Calculated properties

| formula | case | method | remark | mean energy of the second-lowest majority-spin Ta d level in the conduction band (above the valence band edge) [eV] | bottom of the second-lowest majority-spin Ta d level in the conduction band (above the valence band edge) [eV] | top of the second-lowest majority-spin Ta d level in the conduction band (above the valence band edge) [eV] | filling of the second-lowest majority-spin Ta d level in the conduction band [%] | share on Ta of the second-lowest majority-spin Ta d level in the conduction band [%] |
|---|---|---|---|---|---|---|---|---|
| β-Ga2O3 (C2/m) with Ta on 8.33% of the Ga sites (3.2×10²¹ cm⁻³) | periodic array of neutral dopants, site beside 6 O, at the undoped r2SCAN lattice, no spin-orbit coupling | LAK on r²SCAN geometries | not checked against measurements; dopant states pin the Fermi level, so the carrier count is an estimate | 5.10 | 4.72 | 5.48 | 23 | 70 |